| compound | space group | case | method | result |
|---|---|---|---|---|
| Co5Si3 | P63/mcm, no. 193 | - | r²SCAN | mean density of states in a window of roughly ±0.4 eV centred on E_F 0.638 states/eV per atom; DOS spin polarization near E_F -52.08 %; highest spin moment of any atom 1.091 μ_B |
| Ba2PtSi | Amm2, no. 38 | - | LDA | mean density of states in a window of roughly ±0.4 eV centred on E_F 0.608 states/eV per atom |
| Sc3Pd2Al3Ga | P-6, no. 174 | - | PBEsol | mean density of states in a window of roughly ±0.4 eV centred on E_F 0.590 states/eV per atom |
| NiAl2O4 | I41/amd | Zn substituting for Ni, 1 in 4 | AM05 | mean density of states in a window of roughly ±0.4 eV centred on E_F 0.350 states/eV per atom; DOS spin polarization near E_F -99.90 %; total magnetization of the cell 6 μ_B; highest spin moment of any atom 1.598 μ_B |